Computed values

formula	space group	functional	remark	result
MoNiB	P21/m, monoclinic	r²SCAN	-	DOS at E_F 0.61 per eV per atom
Cs2PoOF4	Cmcm, orthorhombic	HSE	-	calculated band-gap energy 6.34 eV
Rb2Y2Te3Se	P3m1, trigonal	r2SCAN+rVV10 shifted to the HSE06 gap	-	ordinary refractive index at 589 nm 2.74; index of refraction for c-polarized light (589 nm) 2.52
MgCdS2	Pna21, orthorhombic	r²SCAN	-	EFG tensor eigenvalue V_zz for Mg -0.097 ×10²¹ V/m²; asymmetry parameter η of the Mg EFG tensor 0.92; absolute value of eQV_zz/h at the magnesium nucleus 0.466 MHz; highest ν_NQR(Mg) 0.125 MHz; EFG tensor eigenvalue V_zz for Cd 0.56 ×10²¹ V/m²; asymmetry parameter η of the Cd EFG tensor 0.91
Ag2CuSb	P4/mmm, tetragonal	r²SCAN	-	ratio of absorption cross-section to particle volume for a small sphere suspended in water at wavelengths of 400 to 700 nm 15 μm²/μm³; ratio of absorption cross-section to particle volume for a small sphere suspended in water at wavelengths of 700 to 1350 nm 7.3 μm²/μm³
Sc3TeS	P21/m, monoclinic	r²SCAN	-	ratio of absorption cross-section to particle volume for a small sphere suspended in water at wavelengths of 400 to 700 nm 24 μm²/μm³; ratio of absorption cross-section to particle volume for a small sphere suspended in water at wavelengths of 700 to 1350 nm 7.4 μm²/μm³
NaIn2AlCl6	P-3m1, trigonal	r2SCAN+rVV10	-	minimum Al–Cl interatomic distance 2.33 angstrom; minimum Na–Cl interatomic distance 2.73 angstrom; minimum In–Cl interatomic distance 3.13 angstrom
iron diantimonide	I4/mcm, tetragonal	r²SCAN	-	optical dielectric constant (real part, 633 nm) -5.0; dielectric loss factor ε″ at 633 nm wavelength 36
Cs2CrTiS4	Fddd, orthorhombic	r2SCAN+rVV10 shifted to the HSE06 gap	-	n(0) 2.10; optical dielectric constant 4.42; real part of the complex refractive index at 589 nm 2.16; double refraction at long wavelengths 0.346; birefringence at a wavelength of 589 nm 0.428; lowest photon energy with direct absorption coefficient α_dir ≥ 1 μm⁻¹ 1.74 eV
PaO(AsO4)	C2/c, monoclinic	r²SCAN	-	n-type DOS effective mass 32 m_0; effective density of states in the conduction band at 300 K 4.5e+21 cm^-3; CB1–CB2 separation 0.00 eV; hole effective mass m_p* 2.3 m_0; hole DOS effective mass 8.3 m_0; N_v at 300 K 6e+20 cm^-3
tin(IV) selenide	I-42d, tetragonal	r2SCAN+rVV10	-	in-plane (ab) hole effective mass 0.98 m_0; hole effective mass along c 0.63 m_0
TiRhPtAu	I-4m2, tetragonal	r²SCAN	metallic, and in good metals electrons carry most of the heat	ratio of bulk modulus to shear modulus 2.95; P-wave velocity V_P 4.68 km s⁻¹; speed of sound (transverse waves) 2.26 km s⁻¹; average acoustic velocity 2.54 km s⁻¹; Debye characteristic temperature 305 K; minimum lattice thermal conductivity 0.83 W/mK
C4H4MnN8O2	P21/c, monoclinic	r2SCAN+rVV10	-	shear modulus 7.9 GPa; modulus of elasticity 21.4 GPa; Poisson's ratio 0.36; density ρ 2.11 g/cm³; bulk modulus of elasticity 22.6 GPa; universal anisotropy factor A_U 4.8
PrRhIn5	P4/mmm	r²SCAN	-	ħω_p (intraband, unscreened) 4.87 eV; minimum unscreened ħω_p over polarizations 4.13 eV; lowest plasmon energy ħω_pl 12.25 eV; solar-weighted absorptance of an optically thick sample 40 %; daylight transmission at 10 nm thickness 17 %; hyperbolic window width 0.00 eV
Ra2Cu2NpSe5	C2/m	r2SCAN+rVV10	-	formation energy per atom -1.53 eV/atom
SrZrO3	R-3c	r²SCAN	-	n-type DOS effective mass 0.85 m_0; effective density of states in the conduction band at 300 K 2e+19 cm^-3; CB1–CB2 separation 0.07 eV; hole effective mass m_p* 2.9 m_0; hole DOS effective mass 9.3 m_0; N_v at 300 K 7.1e+20 cm^-3
Bi2MgInO6	R3, rhombohedral	r²SCAN	-	6s-projected electron count per Bi site in the occupied bands 1.6; occupied Bi 6s band center relative to the valence band maximum -8.56 eV; 6p-projected electron count per Bi site in the occupied bands 1.3; occupied Bi 6p band center relative to the valence band maximum -3.99 eV; 5s-projected electron count per In site in the occupied bands 0.5; occupied In 5s band center relative to the valence band maximum -5.54 eV
Cu5Au2Ga	I4/mmm, tetragonal	r²SCAN	-	plasma energy 7.83 eV; root-mean-square Fermi velocity 10.6 ×10⁵ m/s; ρ_0λ product 8.59 ×10⁻¹⁶ Ω m²; plasma frequency along the direction where it is lowest 7.68 eV; highest plasma frequency ω_p in any direction 7.91 eV; product of bulk resistivity and mean free path (ρ_0λ) along the optimal axis 8.25 ×10⁻¹⁶ Ω m²
In3AlSb4	I-42m, tetragonal	r2SCAN+rVV10	-	calculated smallest direct gap 0.59 eV; calculated band gap in the presence of spin-orbit coupling 0.37 eV
BaNiMo2O8	R-3	r2SCAN+U	-	5p-projected electron count per Ba site in the occupied bands 5.9; occupied Ba 5p band center relative to the valence band maximum -11.02 eV; 3d-projected electron count per Ni site in the occupied bands 8.1; occupied Ni 3d band center relative to the valence band maximum -2.07 eV; 4d-projected electron count per Mo site in the occupied bands 3.4; occupied Mo 4d band center relative to the valence band maximum -3.97 eV
ZrPd9Al2	P4/mmm, tetragonal	r²SCAN	-	EFG tensor eigenvalue V_zz for Zr 0.02 ×10²¹ V/m²; EFG tensor eigenvalue V_zz for Al 0.01 ×10²¹ V/m²
Ag2Mn3S6	C2/m, monoclinic	HSE	-	calculated spin-resolved band gap (one channel) 2.31 eV
C6H13ClN2	Cmc21	r2SCAN+rVV10	-	formation energy per atom -0.19 eV/atom
AgAuZn6	P-6m2, hexagonal	r²SCAN	-	lightness in the CIE L*a*b* color space 86; redness (a*) -3; CIELAB b* -5; C* 6
Fe5O2F8	P21, monoclinic	r2SCAN+U	-	elastic constant C11 181 GPa; elastic constant C12 102 GPa; elastic constant C13 94.0 GPa; elastic constant C22 144 GPa; elastic constant C23 101 GPa; elastic constant C33 168 GPa
Heusler Pd2MnAl	Fm-3m	r²SCAN	-	palladium 4d density of states at the Fermi energy per eV per palladium atom 0.24; manganese 3d density of states at the Fermi energy per eV per manganese atom 0.31; aluminum 3p density of states at the Fermi energy per eV per aluminum atom 0.50
Cu2Ga2Se3S	C2	r²SCAN	-	m_e* 0.12 m_0
RbSi	I41/acd	r²SCAN	-	in-plane electron effective mass m*_ab 0.42 m_0; effective mass of electrons along the crystallographic c axis 0.47 m_0
KReBr6	C2/c, monoclinic	r²SCAN	-	average rhenium spin moment with its induced spin polarisation included 1.99 Bohr magnetons
U4TiO4Se4	C2/m, monoclinic	r²SCAN	-	magnetization 0.53 T; spin polarization P at the Fermi energy 100 %
Ba5Nb5O14	P2/m, monoclinic	r²SCAN	-	bulk modulus of elasticity 155 GPa
Pr6N3S4Br	Pnma, orthorhombic	r²SCAN	-	energy separation ΔE to the next valence band 0.00 eV